Calculated properties

With BEEF-vdW on rev-vdW-DF2 geometries, we obtain for an ordered monolayer of the phosphonic acid C8H19O3P (R-PO(OH)2 → RPO3* + H2, R = octyl) on bare W(110) surface (grafting density 4.04 molecules/nm², 2 per simulation cell) (remark: this kind of calculation missed its lab check; such changes were mostly too negative) a work function shift ΔΦ on coating of -1.53 eV.
With r2SCAN on r2SCAN+rVV10 geometries, we obtain for a freestanding (112̄0)-oriented film of wurtzite AlN (P63mc, 10 cation layers thick) (after adsorption of 4 H₂O per 27 Å² on each of the two surfaces) (remark: not checked against measurements; some molecules are loosely bound and turn easily; sensitive to the arrangement of H) an absolute electrostatic potential energy difference between the vacuum regions on either side of the slab of 0.00 eV.
With hybrid DFT (HSE06), we obtain for a pair made of Si-site P and a H interstitial in β-silicon nitride (charge +1, spin 1/2, about C1 symmetry, nucleus: Si with 4 N at 1.72 to 1.78 Å, 2.7 Å from the atom with the most spin, mean of 2 alike) (remark: this charge is never the stable one; the isotropic part lacks core polarization) a Si-29 contact hyperfine constant of -2.62 MHz and an axial component b of the ²⁹Si hyperfine tensor (A∥ = a + 2b) of -0.48 MHz.
Calculations on a surface Ni atom (bonded to 5 Si, and to Hf of the adsorbate; 0.2 Å below the adsorbate-free surface's top heavy atom) beside intact adsorbed HfCl4 on bare (010) surface of NiSi (space group Pnma, b < a and b < c) (at a coverage of 0.89/nm²) with PBEsol ΔSCF on r2SCAN+rVV10 geometries (remark: its lab check passed, but had no case like this; the thin slab distorts; the surface is metastable, as it has a lower form) yield a Ni 2p3/2 BE shift from the substrate signal of 0.10 eV.
With PBEsol ΔSCF on r2SCAN+rVV10 geometries, we obtain for a surface O atom (bonded to 2 Hf, and to Hf of the adsorbate; accepting an H bond from O; 0.7 Å below the adsorbate-free surface's top heavy atom) beside reacted HfCl4 (split into Cl3Hf (on Hf and O) and Cl (on Hf)) on hydroxylated monoclinic HfO₂(1̄11) surface (2.3 terminal OH/nm², 2.3 bridging OH/nm²) (at a coverage of 0.76/nm²) (remark: its lab check passed, but had no case like this; other products may be lower) an O 1s core-level binding energy (CLBE, from the surface's pre-adsorption vacuum level, aligned to one measured peak) of 535.68 eV and an O 1s BE shift from the substrate signal of 0.33 eV.
Calculations on the reaction SiH3* + H* → SiH2* + H2(g) (elimination from an adsorbed fragment; the group's H leaves with the other site's H) at neighbouring atoms of two dimers in one row (Ge-SiH3 and Ge-H) on H-terminated Ge(001)-(2×1) except at the reaction site (2.56 nm² surface cell) with transition-state theory on r2SCAN+rVV10 (remark: not checked against measurements; may be too high, as the path was followed without spin) yield a log10 of the rate coefficient for crossing the barrier, in s⁻¹, at 300 °C of -8.5, a log10 of the rate coefficient for crossing the barrier, in s⁻¹, at 400 °C of -5.2 and a log10 of the rate coefficient for crossing the barrier, in s⁻¹, at 500 °C of -2.7.
With PBE0-D3(BJ)/SMD//B3LYP-D4, we obtain for the aqueous Si(GeH₃)(OH)₂-GeH₃ + NH₃ reaction (Si–Ge cleavage, SiGe cluster model) (3 additional explicit water molecules, 1 M etchant, associative mechanism) (remark: this method missed its lab check; ωB97M-V's barriers for Ge and SiGe are far above those from measured etch rates) a Gibbs energy of activation at 25 °C taken as the largest increase from the reactants or any preceding minimum of 71.2 kJ mol⁻¹ and a per-bond log10 TST rate (rate in s⁻¹) for 1 M etchant at T = 25 °C of 0.3.
Calculations on the intermediate in the aqueous cleavage of the Si-N bond of Si(NHSiH3)2(OH)-NHSiH3 (a cluster model of silicon nitride) by NH3 (3 further explicit waters, etchant at 1 mol/L, associative path; at this point: adduct) with ωB97M-V/SMD//B3LYP-D4 yield a Wiberg bond index of the Si–N bond to the leaving group of 0.36, a net atomic charge of the silicon centre from intrinsic atomic orbitals of 1.71 e and an IAO-derived partial atomic charge on the N being displaced of -0.93 e.
Calculations on the reaction Si-N + NH3 → Si-NH2 + H-N of one molecule with one Si-N bond in a-Hf₂Si₂O₅N₂ (at one 1.7 Å bond picked as typical, with the attacked Si bonded to 2 O and 2 N, and the leaving N to 3 Si at angles of 122° and 123° to the bond, with the molecule beside it, before it reacts) with r2SCAN+rVV10 (remark: a learned potential made the glass; other bonds change too) yield a QTAIM charge of the attacked Si center of 3.18 e, a Bader charge on the leaving N atom of -2.33 e, a Bader charge on the N atom of the molecule of -1.30 e and a transferred-H Bader charge of 0.45 e.
With DFT-LDA, we obtain for an SnS-type monolayer of GeSe (relaxed from a polar start) (remark: not checked against measurements) a vacuum-aligned VBM (upper-side vacuum) of -4.420 eV and a conduction band edge with respect to the vacuum level above the slab of -3.613 eV.
Calculations on parallel-stacked bilayer WS₂ in AbA BcB registry (P = 0.5 GPa along the layer normal, ABC notation starting at the bottom, uppercase for anion sites) with rev-vdW-DF2 with spin-orbit coupling (remark: not checked against measurements) yield a ΔE_VB at K (two highest valence bands) of 79 meV and an atom-averaged electrostatic potential of the upper layer minus that of the lower layer of -67.6 mV.
Calculations on a superlattice of alternating (110) layers of rock-salt SrO and BaO (2 and 1 cation planes in turn, stress-free, space group Immm, pseudocubic axes a ≤ b) with DFT-LDA (remark: not checked against measurements) yield an a-axis lattice constant of 5.194 Å, a cell length b of 5.194 Å, a c-axis lattice constant of 5.206 Å, a V_f.u. of 35.11 Å^3 and a maximum deviation from 90° of the angles between lattice vectors of 0.5 degrees.
With a collision-limit estimate on ωB97M-V//PBE0-D3(BJ), we obtain for the gas-phase reaction Mg(SH)2 → Mg(SH) + SH (remark: not checked against measurements) an upper-bound log10 k(p→∞) at 200 °C, with k in s⁻¹ of -21.9, an upper-bound log10 k(p→∞) at 300 °C, with k in s⁻¹ of -15.1 and an upper-bound log10 k(p→∞) at 400 °C, with k in s⁻¹ of -10.4.
Calculations on a Ga atom (bonded to 4 O at 1.81 to 1.89 Å) (the lower in coupling of 2 such) in amorphous In-Ga-Zn oxide (In:Ga:Zn = 2:2:1) (defect-free, quenched sample 6) with r2SCAN with semicore states (remark: such values missed their lab check; a learned potential made the glass) yield a ⁷¹Ga NMR quadrupolar coupling parameter C_Q of 17.2 MHz.
With PBEsol on rescaled r2SCAN geometries, we obtain for a substrate-free layer, 0.68 nm thick, parallel to the (110) plane of tetragonal molybdenum disilicide (MoSi₂) in No. 139 (thickness: 3 atomic layers, adsorbate: F (ordered, top side only), coverage: 5.6 atoms/nm²) a density of states at the Fermi energy per conductor atom of 0.591 states/(eV atom).
Calculations on the gas-phase dissociative electron attachment e⁻ + Si(nPr)(OMe)3 → Si(OMe)3 + nPr⁻ with r2SCAN-D4//ωB97X-D3(BJ) (remark: not checked against measurements) yield a thermochemical onset at 0 K of 3.83 eV.